Calculated properties

Within r2SCAN, Ca7ScTa32O88 (P312) is found to have a formation energy of -3.20 eV/atom.